Relaxed structures from a DFT study of interstitial N near the interface of amorphous Al2O3 on amorphous InGaZnO4

They can include metastable forms and reference structures, such as a clean host or a free molecule. Learned potentials proposed many of the starting structures, and made any amorphous part.

A periodic cell (Al52Ga20In20NO158Zn20, charge +1), relaxed in r2SCAN:
271
Lattice="11 0 0 0 11 0 0 0 25.6374" pbc="T T T"
O 7.589 9.488 0.232
O 0.297 9.928 0.243
Ga 8.311 3.763 0.321
In 2.589 3.961 0.505
Zn 6.976 0.266 0.685
Zn 3.571 0.553 0.685
O 5.719 7.186 0.658
Ga 5.711 5.308 1.096
O 8.989 5.342 1.086
In 3.597 7.518 1.088
O 1.411 7.732 1.142
In 9.432 9.102 1.056
O 5.882 3.245 1.189
In 10.973 6.152 1.177
O 3.856 5.392 1.339
O 3.117 2.215 1.644
O 9.099 2.678 1.619
Zn 0.003 2.903 1.641
O 3.384 9.814 1.592
O 0.438 0.984 1.746
Zn 1.503 9.665 1.826
O 0.958 4.473 2.188
O 5.872 0.312 2.363
O 8.825 10.626 2.449
O 9.666 7.552 2.539
Ga 5.849 2.143 2.595
O 6.423 5.569 2.889
Zn 8.469 5.831 2.939
Ga 10.396 0.317 3.092
O 4.335 7.699 3.103
Ga 2.888 2.032 3.436
Zn 8.898 2.897 3.525
O 0.438 9.743 3.478
In 4.334 9.882 3.477
O 1.079 6.715 3.704
O 7.199 2.125 3.858
O 4.63 2.715 3.903
Zn 5.022 4.719 3.997
Ga 1.376 4.873 3.976
Ga 10.769 7.997 3.96
In 7.407 10.932 4.119
O 2.986 0.367 4.152
O 9.378 4.588 4.249
Zn 2.89 7.14 4.259
In 6.066 7.332 4.345
O 1.689 3.011 4.376
O 6.074 9.385 4.448
O 10.149 1.486 4.494
O 3.244 5.214 4.604
O 7.971 6.954 5.049
Zn 1.667 10.188 4.982
O 3.005 8.823 5.164
O 8.816 10.078 5.427
Ga 5.74 2.438 5.502
O 6.196 4.246 5.585
Zn 0.184 2.933 5.669
O 10.752 8.174 5.758
O 6.485 0.842 5.886
O 0.883 4.904 5.894
In 8.325 5.052 5.954
O 5.115 6.819 6.202
In 2.829 4.085 6.407
In 9.835 0.504 6.485
O 4.168 2.381 6.634
In 8.765 8.316 6.649
Zn 0.342 6.548 6.685
O 0.967 10.82 6.677
In 3.869 8.249 6.985
Zn 2.756 0.914 7.086
O 9.811 2.599 7.059
O 1.565 2.56 7.202
O 9.49 6.331 7.345
Zn 5.748 5.367 7.39
O 4.163 10.357 7.358
O 1.74 7.666 7.635
In 6.325 10.83 7.647
O 7.536 4.491 7.822
O 7.063 8.848 7.814
Ga 0.805 9.306 7.779
O 8.372 0.491 8.04
O 4.026 4.562 8.13
O 10.052 9.325 8.272
In 8.117 2.577 8.489
O 6.09 1.886 8.645
Ga 4.401 2.656 8.572
In 0.27 2.985 8.787
Zn 8.807 5.561 8.99
O 3.313 1.116 9.126
O 4.224 8.27 9.103
O 1.91 9.707 9.321
Ga 3.858 10.158 9.253
O 5.951 6.038 9.388
O 10.933 1.116 9.643
Zn 1.985 7.64 9.63
In 6.332 8.124 9.613
O 9.496 3.801 9.673
In 9.386 10.764 9.759
O 5.669 10.375 9.9
O 1.712 3.802 10.042
Ga 4.4 5.252 10.047
Zn 1.636 0.465 10.113
O 8.259 7.013 10.249
O 4.521 3.386 10.368
Zn 6.182 1.269 10.534
O 8.127 1.398 10.525
O 0.313 6.765 10.46
O 3.008 6.391 10.678
Ga 9.837 7.594 11.066
Ga 2.942 2.921 11.217
O 9.919 9.456 11.33
Zn 7.056 5.723 11.36
In 1.166 5.174 11.58
O 2.245 1.313 11.717
In 9.174 2.735 11.678
O 3.381 9.355 11.717
Ga 4.157 7.452 11.819
O 5.188 5.81 11.879
O 5.853 8.42 11.951
Zn 5.056 10.328 12.139
O 5.23 1.234 12.19
O 10.988 3.376 12.345
O 8.136 4.482 12.298
O 2.767 4.132 12.586
O 10.18 0.824 12.803
N 9.072 7.793 12.911
Ga 0.932 1.468 12.958
O 7.913 7.393 13.019
Ga 10.537 9.913 13.114
O 0.683 8.337 13.327
Ga 2.418 9.114 13.29
Zn 4.302 4.868 13.413
O 0.377 5.593 13.517
O 3.403 7.399 13.473
Ga 5.929 2.021 13.658
O 7.801 2.155 13.676
Ga 6.364 8.414 13.78
O 1.351 10.714 13.819
O 5.886 3.84 13.945
Al 7.741 4.074 13.986
O 6.199 10.189 14.046
Al 0.038 3.968 14.134
O 0.96 2.474 14.418
Al 0.587 6.993 14.502
O 9.502 10.035 14.626
O 9.386 3.741 14.845
In 9.25 1.139 14.886
O 7.46 5.6 14.988
O 3.098 9.266 15.076
O 5.298 1.463 15.345
O 4.11 5.674 15.332
Al 3.61 7.495 15.322
O 5.675 7.585 15.276
O 10.158 7.215 15.501
O 1.932 6.74 15.578
Al 1.877 10.426 15.614
Al 6.135 10.926 15.663
Al 5.816 5.672 15.819
O 3.052 3.396 15.853
O 0.632 4.279 16.025
Al 9.815 8.95 15.97
Al 1.405 2.513 16.134
Al 2.424 5.053 16.062
Al 8.616 6.479 16.063
O 7.76 0.327 16.235
O 2.216 0.966 16.299
O 8.176 8.248 16.318
Al 4.578 2.749 16.421
O 0.453 9.61 16.365
O 10.517 1.881 16.525
Al 9.793 3.572 16.698
O 5.747 4.087 16.757
O 5.505 9.732 16.79
Al 6.524 8.229 16.951
O 8.912 5.132 17.181
O 8.062 2.79 17.26
O 6.663 6.387 17.348
O 3.889 7.655 17.271
Al 7.269 4.304 17.638
O 2.709 10.148 17.716
Al 7.863 1.135 17.809
O 2.47 5.23 17.829
O 4.28 1.909 17.928
Al 4.167 9.293 17.857
O 1.533 2.587 18.059
Al 0.961 9.573 18.095
Al 2.615 1.022 18.157
Al 2.714 6.869 18.37
O 10.31 3.521 18.514
O 1.356 7.935 18.57
O 10.189 9.097 18.611
O 6.454 0.51 18.663
Al 10.864 1.788 18.654
Al 1.149 4.307 18.679
O 6.748 8.493 18.716
O 0.857 0.214 18.825
O 9.3 0.81 18.773
O 0.109 5.745 18.924
Al 7.2 6.778 19.158
O 7.466 4.735 19.338
Al 9.452 5.043 19.252
O 8.935 6.827 19.333
Al 10.685 7.441 19.306
Al 5.094 1.497 19.492
O 4.546 9.324 19.637
Al 9.468 10.305 19.686
Al 6.368 9.956 19.816
O 3.319 0.873 19.901
O 3.459 6.726 19.961
O 5.941 6.377 20.346
O 0.449 1.929 20.448
O 1.895 4.238 20.356
O 5.983 2.79 20.457
O 7.979 10.176 20.53
Al 0.972 0.21 20.728
Al 6.146 4.614 20.805
Al 4.844 7.753 20.761
O 5.549 0.339 20.896
O 2.047 9.754 20.851
O 9.768 4.705 20.972
O 0.095 7.476 21.032
Al 3.745 10.449 20.971
Al 2.954 5.471 21.088
O 10.435 10.399 21.109
Al 1.308 2.995 21.496
O 6.206 8.764 21.463
O 4.385 4.569 21.648
Al 6.598 1.647 21.832
Al 0.06 5.782 21.843
Al 1.654 8.18 21.791
O 3.615 8.268 22.012
O 1.832 6.292 22.172
Al 7.589 9.609 22.159
O 8.264 2.341 22.261
O 7.185 4.859 22.309
Al 8.862 4.192 22.412
O 1.01 0.489 22.541
O 2.707 2.46 22.512
O 0.465 3.993 22.65
O 3.867 10.927 22.78
Al 4.154 3.371 22.936
Al 10.611 10.256 22.892
O 6.984 0.1 23.016
O 9.066 9.082 23.007
O 5.618 2.397 23.139
O 9.793 5.939 23.119
Al 2.479 0.862 23.322
O 0.775 8.875 23.288
O 5.029 6.449 23.585
Al 4.154 7.922 23.641
Al 6.582 5.769 23.718
Al 9.288 7.468 23.782
Al 5.352 10.837 23.763
Al 8.719 1.732 23.883
O 10.01 0.541 24.201
O 9.326 3.545 24.208
O 7.586 7.174 24.2
Al 0.111 3.955 24.342
O 5.373 9.129 24.262
O 4.078 3.49 24.701
O 2.842 8.054 24.774
O 2.163 0.549 24.983
Al 5.732 2.658 25.035
Al 1.06 8.405 25.022
O 6.706 4.614 25.1
O 5.215 0.823 25.247
O 7.519 1.962 25.192
O 1.013 5.166 25.225
O 10.284 7.675 25.242
Al 6.573 8.232 25.215
O 0.597 2.593 25.349
Al 0.458 0.761 25.514

A periodic cell (Al52Ga20In20NO158Zn20, charge -1), relaxed in r2SCAN:
271
Lattice="11 0 0 0 11 0 0 0 25.6374" pbc="T T T"
O 7.589 9.482 0.205
O 0.295 9.919 0.214
Ga 8.305 3.759 0.316
In 2.571 3.95 0.485
Zn 6.983 0.259 0.687
Zn 3.568 0.55 0.67
O 5.718 7.181 0.656
In 9.43 9.1 1.041
Ga 5.696 5.297 1.085
O 8.971 5.342 1.078
In 3.58 7.509 1.075
O 1.395 7.727 1.114
O 5.861 3.231 1.177
In 10.96 6.144 1.167
O 3.84 5.385 1.298
O 3.385 9.797 1.548
O 3.084 2.211 1.616
O 9.083 2.678 1.617
Zn 10.99 2.88 1.636
O 0.411 0.963 1.725
Zn 1.503 9.669 1.805
O 0.935 4.459 2.166
O 5.857 0.313 2.332
O 8.816 10.623 2.419
O 9.661 7.54 2.507
Ga 5.852 2.137 2.593
O 6.395 5.543 2.873
Zn 8.445 5.824 2.944
Ga 10.385 0.296 3.098
O 4.298 7.682 3.082
Ga 2.865 2.027 3.414
In 4.331 9.864 3.445
Zn 8.904 2.872 3.54
O 0.435 9.722 3.45
O 1.096 6.705 3.648
O 7.199 2.106 3.851
O 4.608 2.692 3.879
Ga 10.777 7.969 3.922
Zn 5.001 4.693 4.001
Ga 1.348 4.863 3.962
O 2.954 0.335 4.051
In 7.4 10.938 4.123
O 9.351 4.583 4.239
O 1.649 2.994 4.346
Zn 2.894 7.119 4.301
In 6.033 7.31 4.32
O 6.094 9.355 4.353
O 10.139 1.464 4.49
O 3.214 5.182 4.575
O 7.939 6.924 5.011
Zn 1.676 10.172 4.96
O 3.018 8.819 5.164
O 8.817 10.101 5.398
Ga 5.665 2.41 5.523
O 6.154 4.212 5.573
Zn 0.153 2.897 5.661
O 10.71 8.121 5.704
O 6.365 0.784 5.847
O 0.84 4.915 5.865
In 8.318 5.044 5.964
O 5.028 6.817 6.135
In 2.779 4.084 6.402
In 9.842 0.451 6.576
O 4.092 2.351 6.609
In 8.733 8.327 6.602
O 1.022 10.825 6.642
Zn 0.296 6.548 6.713
O 9.745 2.604 7.02
In 3.854 8.261 7.026
Zn 2.71 0.914 7.132
O 1.503 2.583 7.194
Zn 5.669 5.373 7.352
O 9.435 6.359 7.37
O 4.109 10.36 7.401
O 1.7 7.676 7.646
In 6.254 10.832 7.665
O 7.486 4.508 7.795
O 7.034 8.84 7.786
Ga 0.82 9.34 7.793
O 8.267 0.53 8.029
O 10.028 9.52 8.047
O 3.966 4.532 8.09
In 8.064 2.61 8.475
O 6.031 1.93 8.621
Ga 4.336 2.681 8.576
In 0.211 3.056 8.771
Zn 8.654 5.61 9.026
O 3.261 1.137 9.143
O 4.198 8.307 9.127
O 5.845 6.105 9.213
O 1.866 9.715 9.348
Ga 3.825 10.171 9.339
O 10.877 1.121 9.428
O 9.432 3.854 9.644
In 6.328 8.116 9.622
Zn 1.94 7.632 9.673
In 9.305 10.815 9.728
O 5.682 10.413 9.861
O 1.642 3.859 10.031
Zn 1.52 0.48 10.091
Ga 4.48 5.279 10.116
O 8.184 7.005 10.326
O 4.463 3.402 10.373
Zn 6.136 1.309 10.516
O 8.095 1.488 10.526
O 0.27 6.8 10.47
O 3.04 6.411 10.7
O 9.916 9.496 11.124
Ga 2.847 2.95 11.196
Ga 9.77 7.616 11.162
In 9.122 2.859 11.646
In 1.143 5.231 11.602
O 2.116 1.354 11.659
O 3.461 9.402 11.687
Ga 4.2 7.497 11.818
O 5.261 5.841 11.874
Zn 7.216 6.072 11.876
O 5.931 8.412 11.926
O 5.262 1.202 12.203
Zn 5.165 10.291 12.199
O 10.908 3.452 12.335
O 8.105 4.493 12.416
O 2.77 4.155 12.567
O 10.261 0.567 12.935
N 9.456 7.694 13.035
Ga 0.998 1.23 13.089
Ga 10.156 9.566 13.121
Ga 2.523 9.204 13.323
Zn 4.332 4.844 13.384
O 8.057 7.307 13.379
O 0.792 8.492 13.387
O 3.44 7.454 13.455
O 0.519 5.577 13.592
Ga 5.958 1.98 13.672
O 7.839 2.12 13.742
Ga 6.617 8.383 13.781
O 1.84 10.845 13.947
O 5.873 3.786 13.963
O 6.285 10.155 14.047
Al 0.032 3.961 14.1
Al 7.743 4.01 14.078
O 0.902 2.442 14.408
Al 0.549 7.076 14.464
O 9.507 9.955 14.837
In 9.327 1.048 14.903
O 9.414 3.773 14.886
O 7.441 5.453 15.155
O 3.269 9.245 15.163
O 4.115 5.673 15.3
Al 3.648 7.487 15.29
O 5.749 7.558 15.273
O 5.287 1.421 15.352
O 1.951 6.777 15.547
O 10.295 7.209 15.701
Al 2.071 10.432 15.682
Al 6.169 10.901 15.655
O 3.043 3.412 15.829
Al 5.789 5.676 15.865
Al 2.399 5.082 16.021
Al 8.709 6.456 15.975
Al 1.41 2.521 16.125
O 0.64 4.259 16.071
Al 9.903 8.919 16.215
O 7.758 0.373 16.251
O 2.262 1.006 16.365
Al 4.567 2.744 16.399
O 8.214 8.155 16.397
O 0.597 9.629 16.367
O 10.533 1.881 16.574
Al 9.807 3.593 16.707
O 5.706 4.074 16.786
O 5.575 9.716 16.808
Al 6.549 8.173 16.946
O 8.943 5.177 17.228
O 8.066 2.846 17.277
O 3.925 7.641 17.293
O 6.573 6.345 17.439
Al 7.258 4.379 17.606
O 2.787 10.181 17.745
Al 7.863 1.187 17.801
O 2.471 5.247 17.806
Al 4.222 9.279 17.838
O 4.299 1.938 17.941
O 1.549 2.599 18.087
Al 1.05 9.595 18.074
Al 2.649 1.069 18.174
Al 2.725 6.877 18.353
O 10.326 3.534 18.525
O 10.165 9.099 18.452
Al 10.874 1.794 18.618
Al 1.148 4.32 18.641
O 1.376 7.964 18.602
O 6.471 0.534 18.675
O 6.749 8.488 18.731
O 0.866 0.204 18.828
O 9.301 0.823 18.765
O 0.12 5.763 18.922
Al 9.449 5.061 19.217
Al 7.201 6.776 19.171
O 7.467 4.747 19.345
Al 10.687 7.449 19.271
O 8.939 6.852 19.371
Al 5.115 1.518 19.485
O 4.561 9.337 19.64
Al 9.477 10.295 19.621
Al 6.383 9.965 19.793
O 3.334 0.906 19.918
O 3.47 6.727 19.951
O 1.89 4.245 20.339
O 0.441 1.916 20.445
O 5.955 6.389 20.387
O 5.993 2.8 20.466
O 8.001 10.161 20.505
Al 0.974 0.204 20.708
Al 4.851 7.764 20.749
Al 6.164 4.621 20.792
O 2.074 9.764 20.848
O 5.565 0.349 20.896
O 9.768 4.712 20.949
O 0.098 7.499 21.004
Al 3.764 10.472 20.952
Al 2.956 5.471 21.067
O 10.453 10.346 21.053
Al 1.301 3.001 21.467
O 6.202 8.781 21.476
O 4.38 4.566 21.642
Al 6.602 1.654 21.823
Al 0.051 5.794 21.801
Al 1.665 8.179 21.766
O 3.615 8.243 22.007
O 1.821 6.287 22.145
Al 7.597 9.615 22.136
O 8.27 2.337 22.248
O 7.192 4.849 22.31
Al 8.874 4.191 22.392
O 0.996 0.466 22.526
O 2.693 2.453 22.497
O 0.448 3.981 22.631
O 3.869 10.926 22.768
Al 4.147 3.361 22.918
Al 10.61 10.236 22.855
O 6.997 0.101 23.011
O 9.068 9.078 22.986
O 5.617 2.394 23.131
O 9.795 5.943 23.093
Al 2.468 0.851 23.3
O 0.774 8.861 23.266
O 5.03 6.438 23.602
Al 4.154 7.91 23.633
Al 6.583 5.757 23.712
Al 5.357 10.828 23.747
Al 9.284 7.464 23.763
Al 8.711 1.725 23.87
O 10.001 0.531 24.177
O 9.317 3.546 24.198
O 7.584 7.166 24.189
Al 0.102 3.946 24.323
O 5.366 9.122 24.254
O 4.066 3.477 24.683
O 2.834 8.04 24.755
O 2.156 0.547 24.963
Al 5.722 2.647 25.026
Al 1.053 8.394 25.002
O 6.698 4.604 25.094
O 5.212 0.815 25.228
O 7.515 1.956 25.182
O 0.999 5.159 25.205
O 10.275 7.67 25.221
Al 6.567 8.222 25.204
O 0.581 2.583 25.332
Al 0.448 0.75 25.495

A periodic cell (Al52Ga20In20NO158Zn20, net moment 1 μB), relaxed in r2SCAN:
271
Lattice="11 0 0 0 11 0 0 0 25.6374" pbc="T T T"
O 7.59 9.486 0.213
O 0.296 9.925 0.224
Ga 8.308 3.76 0.318
In 2.58 3.956 0.491
Zn 6.991 0.265 0.697
Zn 3.572 0.553 0.677
O 5.718 7.184 0.652
In 9.431 9.103 1.043
Ga 5.702 5.302 1.084
O 8.981 5.341 1.078
In 3.588 7.515 1.077
O 1.403 7.732 1.125
O 5.869 3.239 1.18
In 10.967 6.15 1.174
O 3.847 5.389 1.315
O 3.096 2.215 1.625
O 9.089 2.678 1.619
Zn 10.994 2.89 1.638
O 3.379 9.808 1.567
O 0.419 0.972 1.734
Zn 1.498 9.671 1.814
O 0.942 4.465 2.174
O 5.857 0.316 2.348
O 8.804 10.633 2.421
O 9.65 7.548 2.514
Ga 5.838 2.144 2.592
O 6.402 5.559 2.875
Zn 8.448 5.828 2.933
Ga 10.374 0.311 3.089
O 4.306 7.692 3.087
Ga 2.861 2.035 3.42
Zn 8.892 2.886 3.532
O 0.418 9.733 3.454
In 4.319 9.877 3.459
O 1.07 6.709 3.662
O 7.187 2.124 3.85
O 4.604 2.709 3.885
Ga 10.758 7.983 3.934
Zn 4.992 4.713 3.985
Ga 1.344 4.869 3.967
O 2.957 0.356 4.092
In 7.387 10.945 4.117
O 9.35 4.59 4.242
Zn 2.876 7.129 4.267
In 6.036 7.326 4.321
O 1.651 3.003 4.358
O 6.068 9.377 4.405
O 10.129 1.472 4.491
O 3.21 5.199 4.582
O 7.939 6.943 5.021
Zn 1.653 10.189 4.956
O 2.987 8.824 5.146
O 8.798 10.095 5.403
Ga 5.682 2.435 5.509
O 6.152 4.242 5.568
Zn 0.15 2.916 5.662
O 10.708 8.145 5.721
O 6.411 0.827 5.863
O 0.842 4.915 5.875
In 8.295 5.052 5.95
O 5.044 6.825 6.149
In 2.787 4.093 6.403
In 9.824 0.471 6.533
O 4.113 2.372 6.618
In 8.725 8.327 6.611
O 0.988 10.832 6.645
Zn 0.291 6.55 6.7
O 9.76 2.601 7.035
In 3.838 8.265 6.985
Zn 2.709 0.928 7.096
O 1.514 2.586 7.195
Zn 5.674 5.381 7.359
O 9.431 6.352 7.359
O 4.12 10.37 7.353
O 1.696 7.677 7.632
In 6.27 10.836 7.646
O 7.478 4.495 7.794
O 7.027 8.85 7.794
Ga 0.801 9.333 7.775
O 8.291 0.522 8.031
O 3.971 4.543 8.112
O 10.019 9.468 8.108
In 8.068 2.598 8.473
O 6.039 1.911 8.643
Ga 4.345 2.672 8.578
In 0.219 3.044 8.771
Zn 8.669 5.583 8.996
O 3.262 1.13 9.122
O 4.161 8.306 9.095
O 5.852 6.096 9.256
O 1.868 9.726 9.322
Ga 3.815 10.188 9.263
O 10.889 1.145 9.524
O 9.431 3.835 9.649
Zn 1.978 7.65 9.643
In 6.278 8.127 9.601
In 9.34 10.81 9.725
O 5.647 10.389 9.87
O 1.65 3.842 10.04
Zn 1.548 0.476 10.108
Ga 4.433 5.267 10.081
O 8.182 7.012 10.274
O 4.46 3.396 10.377
O 0.283 6.784 10.446
Zn 6.15 1.28 10.525
O 8.106 1.438 10.539
O 3.015 6.4 10.694
Ga 9.791 7.632 11.022
O 10.047 9.49 11.124
Ga 2.856 2.947 11.215
In 1.135 5.216 11.595
O 2.171 1.331 11.687
In 9.15 2.809 11.651
Zn 7.151 5.953 11.695
O 3.393 9.357 11.728
Ga 4.149 7.468 11.844
O 5.224 5.825 11.873
O 5.862 8.41 11.947
O 5.253 1.205 12.203
Zn 5.075 10.303 12.169
O 10.925 3.446 12.341
O 8.141 4.503 12.376
O 2.751 4.155 12.588
N 9.15 7.924 12.822
O 10.25 0.633 12.885
Ga 1.01 1.251 13.083
Ga 10.215 9.672 13.09
O 7.998 7.382 13.234
Ga 2.454 9.162 13.338
Zn 4.323 4.832 13.397
O 0.7 8.432 13.391
O 3.366 7.39 13.478
O 0.433 5.611 13.563
Ga 5.967 1.986 13.664
O 7.846 2.132 13.703
Ga 6.496 8.4 13.769
O 5.896 3.801 13.948
Al 7.761 4.034 14.042
O 6.266 10.173 14.046
O 1.709 10.784 13.958
Al 0.042 3.966 14.109
O 0.922 2.447 14.408
Al 0.634 7.036 14.519
O 9.519 9.995 14.781
In 9.318 1.093 14.901
O 9.414 3.746 14.881
O 7.469 5.52 15.076
O 3.232 9.224 15.141
O 5.309 1.432 15.348
O 4.133 5.66 15.319
Al 3.659 7.473 15.316
O 5.73 7.562 15.266
O 1.969 6.749 15.612
O 10.236 7.22 15.566
Al 2.047 10.412 15.703
Al 6.174 10.907 15.66
O 3.065 3.392 15.837
Al 5.822 5.663 15.844
O 0.659 4.265 16.042
Al 8.69 6.459 16.021
Al 1.419 2.512 16.127
Al 2.437 5.051 16.059
Al 9.892 8.931 16.131
O 7.773 0.362 16.247
O 2.264 0.994 16.355
Al 4.59 2.734 16.409
O 8.222 8.184 16.387
O 0.569 9.597 16.379
O 10.546 1.879 16.565
Al 9.814 3.578 16.712
O 5.747 4.067 16.767
O 5.566 9.715 16.8
Al 6.555 8.187 16.954
O 8.945 5.156 17.214
O 8.082 2.821 17.284
O 3.94 7.633 17.297
O 6.622 6.352 17.403
Al 7.274 4.344 17.63
O 2.773 10.156 17.716
Al 7.876 1.162 17.811
O 2.494 5.225 17.833
O 4.309 1.926 17.941
Al 4.221 9.275 17.851
O 1.556 2.596 18.081
Al 1.028 9.576 18.096
Al 2.649 1.055 18.174
Al 2.741 6.864 18.368
O 10.333 3.526 18.526
O 10.191 9.091 18.52
Al 10.885 1.787 18.632
O 1.389 7.944 18.603
O 6.477 0.517 18.674
Al 1.161 4.31 18.669
O 6.757 8.483 18.73
O 0.885 0.205 18.828
O 9.317 0.808 18.768
O 0.126 5.754 18.915
Al 9.464 5.051 19.237
Al 7.212 6.771 19.172
O 7.479 4.74 19.349
Al 10.7 7.44 19.293
O 8.949 6.838 19.361
Al 5.121 1.504 19.492
O 4.565 9.328 19.642
Al 9.483 10.29 19.65
Al 6.388 9.956 19.809
O 3.344 0.885 19.912
O 3.478 6.721 19.966
O 0.454 1.918 20.447
O 1.895 4.243 20.358
O 5.96 6.38 20.374
O 6 2.792 20.464
O 8.004 10.162 20.519
Al 0.983 0.203 20.719
Al 6.164 4.614 20.803
Al 4.859 7.755 20.761
O 2.071 9.758 20.849
O 5.571 0.34 20.901
O 9.781 4.707 20.962
O 0.108 7.483 21.021
Al 3.766 10.456 20.965
Al 2.964 5.468 21.087
O 10.457 10.36 21.076
Al 1.307 2.994 21.486
O 6.214 8.771 21.473
O 4.391 4.561 21.648
Al 6.61 1.648 21.83
Al 0.067 5.784 21.829
Al 1.67 8.178 21.78
O 3.624 8.261 22.01
O 1.838 6.289 22.167
Al 7.603 9.611 22.15
O 8.275 2.337 22.254
O 7.198 4.851 22.312
Al 8.877 4.19 22.403
O 1.008 0.474 22.533
O 2.705 2.452 22.504
O 0.463 3.985 22.646
O 3.876 10.927 22.776
Al 4.156 3.359 22.927
Al 10.617 10.243 22.872
O 7.001 0.1 23.018
O 9.076 9.078 22.997
O 5.623 2.39 23.136
O 9.8 5.938 23.108
Al 2.478 0.853 23.312
O 0.782 8.867 23.276
O 5.035 6.445 23.587
Al 4.159 7.917 23.637
Al 6.587 5.763 23.714
Al 9.29 7.463 23.773
Al 5.363 10.835 23.758
Al 8.717 1.726 23.877
O 10.01 0.535 24.186
O 9.324 3.544 24.203
O 7.589 7.17 24.193
Al 0.107 3.952 24.336
O 5.373 9.126 24.257
O 4.075 3.481 24.69
O 2.841 8.046 24.762
O 2.161 0.547 24.973
Al 5.729 2.65 25.031
Al 1.059 8.399 25.011
O 6.703 4.61 25.096
O 5.218 0.819 25.24
O 7.521 1.959 25.188
O 1.007 5.165 25.215
O 10.283 7.672 25.23
Al 6.573 8.227 25.207
O 0.591 2.588 25.341
Al 0.454 0.756 25.503
